DFT results

Crystal & Symmetry & System & Functional & Remark & Shortest Sn–Sb separation, defect charge 0 [Å] & Magnitude of the Sn displacement from its lattice site for defect charge 0 [Å] \\
\hline
aluminum antimonide & F$\bar{4}$3m & Sn-for-Al substitution ($\mathrm{Sn_{Al}}$) & r2SCAN+rVV10 & this charge state isn't settled & 2.85 & 0.04 \\